Computed values

In experiments on unstrained LiNbO3 (R3c), the smallest direct gap is 4.3 eV (single crystal, 298 K, direct transition). ferroelectric LiNbO<sub>3</sub> [R3c] (+1% uniaxial strain along [1-100], other dimensions held) was studied in HSE06@PBE, where its calculated minimum vertical band gap equals 5.454 eV.
triclinic Al<sub>3</sub>Ga<sub>5</sub>O<sub>12</sub> [P1] was studied in PBE0@PBE, where its calculated E<sub>gap</sub> equals 5.32 eV.